Within PBEsol, MgHf2C (space group P6_3/mmc) is found to have a bulk resistivity at room temperature of 25.8 μΩ·cm.
NaSrP (space group F-43m) was studied in optB88-vdW, where its atomic volume equals 28.9 Å³ per atom.
La4RuAu (space group Cmmm) was studied in vdW-DF, where its enthalpy of formation equals -0.35 eV atom⁻¹.
InB3Sb2As2 (space group Amm2) was studied in PBEsol, where its atomic volume equals 19.0 Å³ per atom.